Computed values

We ran r2SCAN on Pr3Mg2Ga9 [Immm, #71] and found that its density is 6.37 g/cc, its energy above the convex hull of competing phases is 31 meV atom⁻¹ and its N(EF) is 0.30 per eV per atom.

When NiTeO4 [P2_1/c, #14] (temperature: 300, mass of: Te, mass: 51.0) is calculated with Boltzmann equation in r²SCAN, with Te's mass set to 51, the mean relative phonon linewidth at 300 K (BTE, r2SCAN, one element's mass changed) is 0.92 %, the coherence fraction κC/(κP + κC) at 300 K from r2SCAN BTE calculations with one element's mass modified is 1.71 %, the four-phonon scattering fraction for heat-carrying modes at 300 K from the Boltzmann transport equation with r2SCAN and an altered atomic mass for one element is 4.7 % and the Λ50 at 300 K (phonon BTE, r2SCAN, mass of one element changed) is 43.3 nm.

We ran r2SCAN on Ti4InC2 [Cmcm, #63] (remark: the magnetic order is undecided) and found that its maximum local moment m_max is 0.22 μ_B, its μ_0M_s is 0.00 T, its spin polarization ratio at the Fermi energy (absolute value) is 0.00 % and its energy gain of the FM state over the most stable alternative spin configuration is -2 meV per magnetic atom.

When La5Ge5Si2 [C2/m, #12] is calculated with r2SCAN, the hyperbolic window width ΔE is 0.00 eV, the chroma C* is 2, the lightness L* is 77, the a* is -1, the b* is 2 and the lowest of the three principal plasma energies is 2.00 eV.

In experiments on Ga2S3 (Cc), the formation enthalpy is -516.3 kJ/mol (298 K). We ran HSE06 on Ga2S3 [Imm2, #44] and found that its ΔHf is -0.78 eV/atom.

When RhSbSe [P213] is calculated with r²SCAN+rVV10, the bulk modulus B is 128 GPa.

We ran r2SCAN on Ti4NbIn3 [I4/mmm] and found that its bulk modulus B is 117 GPa.

When GaTe [R-3m, #166] is calculated with r2SCAN, the CBM effective mass is 0.23 m_0.